Calculated properties

Al5 As1 P4 (space group Cm, No. 8) was studied in r²SCAN (remark: doubtful), where its electron effective mass m* equals 0.32 mₑ. Cd2 Mg2 Se3 Te5 Zn4 (space group Pm, No. 6) was studied in r²SCAN, where its electron effective mass m* equals 0.14 mₑ. Ge1 In4 S10 Si1 (space group P1, No. 1) was studied in AK13, where its electron effective mass m* equals 0.86 mₑ. Within r²SCAN, a sheet of O1 Pb1 (space group P6_3mc, No. 186) (thickness 1 layer) is found to have an electron effective mass m* of 0.57 mₑ. O3 Sn2 Sr1 (space group Cmcm, No. 63) was studied in r²SCAN, where its electron effective mass m* equals 0.18 mₑ. Within rev-vdW-DF2, O8 Se1 Te3 (space group Pm, No. 6) (remark: doubtful) is found to have an electron effective mass m* of 0.91 mₑ. Within r²SCAN, Al2PAs (space group I-42d) (remark: doubtful) is found to have an electron effective mass m* of 0.32 mₑ. K2TiBr4I2 (space group C2/m) was studied in MS0 (remark: doubtful), where its electron effective mass m* equals 2.45 mₑ. Within r²SCAN, Al1 Ga1 Mg1 S1 Se2 Te1 (space group P1, No. 1) is found to have an electron effective mass m* of 0.26 mₑ. Within rev-vdW-DF2, Ag2SeS3Ta2O14 (space group Pm) (remark: doubtful) is found to have an electron effective mass m* of 1.63 mₑ. Si1 Te3 Y1 (space group P-31m, No. 162) was studied in rVV10, where its electron effective mass m* equals 0.42 mₑ. Within PBEsol, Cs1 I1 O6 Ti1 (space group C2, No. 5) is found to have an electron effective mass m* of 0.77 mₑ. Ga2 Hg1 Se2 (space group C2/m, No. 12) was studied in PBEsol, where its electron effective mass m* equals 0.12 mₑ. Ga2SiSe (space group I-42d) was studied in r²SCAN, where its electron effective mass m* equals 0.19 mₑ. Within r2SCAN+D3(BJ), ZrPtSSe3 (space group Pm) (remark: doubtful) is found to have an electron effective mass m* of 0.47 mₑ. Sr2Ca2Mg2P2BiSb (space group Cm) was studied in PBEsol, where its electron effective mass m* equals 0.29 mₑ.